Computed values

| Crystal | System | Method | Remark | 0 K bond dissociation energy [eV] |
|---|---|---|---|---|
| the gas-phase dissociation ZrHF → ZrH + F | - | ωB97M-V//ωB97X-D3(BJ) | not checked against measurements; a ground state's spin is unsure | 6.80 |
| cleavage of the P(OH)–H bond in gas-phase PH(OH) | - | B2GP-PLYP-D3(BJ)//ωB97X-D3(BJ) | not checked against measurements | 3.03 |
| gas-phase dissociation AlMe(NEt2) → AlMe + NEt2 | - | ωB97M-V//ωB97X-D3(BJ) | not checked against measurements | 2.16 |
| gas-phase dissociation SnMe3(acac) → SnMe3 + acac | acac: acetylacetonato | r2SCAN-D4//ωB97X-D3(BJ) | not checked against measurements | 3.16 |
| cleavage of the TeF–F bond in gas-phase TeF2 | - | r2SCAN-D4//ωB97X-D3(BJ) | not checked against measurements | 3.66 |
| gas-phase dissociation InMe3(C2H4) → InMe3 + C2H4 | - | ωB97M-V//ωB97X-D3(BJ) | not checked against measurements | 0.27 |
| the gas-phase dissociation GaFCl → GaCl + F | - | r2SCAN-D4//ωB97X-D3(BJ) | not checked against measurements | 3.27 |
| gas-phase dissociation TiEtCl2 → TiEtCl + Cl | - | CCSD(T)//ωB97X-D3(BJ) | not checked against measurements | 4.96 |
| reaction AlF3(C2H4)(g) → AlF3(g) + C2H4(g) | - | ωB97M-V//ωB97X-D3(BJ) | not checked against measurements | 0.72 |
| gas-phase dissociation SbH2Ph → SbHPh + H | - | r2SCAN-D4//ωB97X-D3(BJ) | not checked against measurements | 2.62 |
| gas-phase dissociation Ge(O)Me2 → GeMe2 + O | - | ωB97M-V//ωB97X-D3(BJ) | not checked against measurements; a structure keeps a stray imaginary mode | 4.66 |
| gas-phase dissociation Fe(CO)4(NCMe) → Fe(CO)4 + MeCN | NCMe: acetonitrile | PBE0-D3(BJ)//ωB97X-D3(BJ) | not checked against measurements; the double hybrid and the other functionals disagree; a ground state's spin is unsure | 0.93 |
| cleavage of the GaCl–H bond in gas-phase GaHCl | - | r2SCAN-D4//ωB97X-D3(BJ) | not checked against measurements | 1.12 |
| gas-phase dissociation Sn(O)Me → SnO + CH3 | - | PBE0-D3(BJ)//ωB97X-D3(BJ) | not checked against measurements | 0.73 |
| cleavage of the VF3–F bond in gas-phase VF4 | - | r2SCAN-D4//ωB97X-D3(BJ) | not checked against measurements; a structure keeps a stray imaginary mode | 5.05 |
| gas-phase dissociation tBuCOOH → CH3C(CH2)(CH3)C(O)OH + H | parent molecule: pivalic acid | ωB97M-V//ωB97X-D3(BJ) | not checked against measurements | 4.34 |
| the gas-phase dissociation HfH3(SH) → HfH3 + SH | - | CCSD(T)//ωB97X-D3(BJ) | not checked against measurements | 4.34 |
| gas-phase dissociation APTES → CH3CH2OSi(CH2CH2)(OCH2CH3)2 + CH2NH2 | parent molecule: (3-aminopropyl)triethoxysilane | ωB97M-V//ωB97X-D3(BJ) | not checked against measurements | 3.38 |
| gas-phase dissociation GeMe2F2 → GeMe2F + F | - | PBE0-D3(BJ)//ωB97X-D3(BJ) | not checked against measurements | 5.56 |
| gas-phase dissociation Zr(vinyl)(OMe)3 → Zr(vinyl)(OMe)2 + OCH3 | - | ωB97M-V//ωB97X-D3(BJ) | not checked against measurements | 4.89 |
| fragmentation of RuS into ruthenium and sulfur atoms in the vapor phase | - | ωB97M-V//ωB97X-D3(BJ) | not checked against measurements; an atom's spin-orbit lowering may be too small | 3.92 |
| gas-phase dissociation Mo(Me-amd)2 → Mo(Me-amd) + Me-amd | Me-amd: N,N'-dimethylacetamidinato | r2SCAN-D4//ωB97X-D3(BJ) | not checked against measurements | 4.53 |
| reaction PH(SiH3)(g) → PH(g) + SiH3(g) | - | PBE0-D3(BJ)//ωB97X-D3(BJ) | not checked against measurements | 2.81 |
| reaction RhF2(NH2)(g) → RhF2(g) + NH2(g) | - | ωB97M-V//ωB97X-D3(BJ) | not checked against measurements; a ground state's spin is unsure | 1.79 |
| gas-phase dissociation PH2(iPr) → PH2 + iPr | - | PBE0-D3(BJ)//ωB97X-D3(BJ) | not checked against measurements | 2.70 |
| cleavage of the Mo(NH2)–O bond in gas-phase MoO(NH2) | - | r2SCAN-D4//ωB97X-D3(BJ) | not checked against measurements; a structure keeps a stray imaginary mode | 6.63 |
| cleavage of the B(PH3)–Cl bond in gas-phase BCl(PH3) | - | CCSD(T)//ωB97X-D3(BJ) | not checked against measurements; a ground state's spin is unsure; the neutral has a lower form | 4.83 |
| gas-phase dissociation MoCp(allyl)(CO) → MoCp(CO) + allyl | - | r2SCAN-D4//ωB97X-D3(BJ) | not checked against measurements; a ground state's spin is unsure | 3.24 |
| the gas-phase dissociation Zr(NEtMe)4 → Zr(NEtMe)3 + NEtMe | - | r2SCAN-D4//ωB97X-D3(BJ) | not checked against measurements | 3.54 |
| gas-phase dissociation Ti(NH2)2(NMe2)2 → Ti(NH2)(NMe2)2 + NH2 | - | ωB97M-V//ωB97X-D3(BJ) | not checked against measurements | 3.66 |
| the gas-phase dissociation HfF4(SMe2) → HfF4 + Me2S | - | r2SCAN-D4//ωB97X-D3(BJ) | not checked against measurements | 0.78 |
| gas-phase dissociation WCl5(OiPr) → WCl5 + OiPr | - | B2GP-PLYP-D3(BJ)//ωB97X-D3(BJ) | not checked against measurements | 3.29 |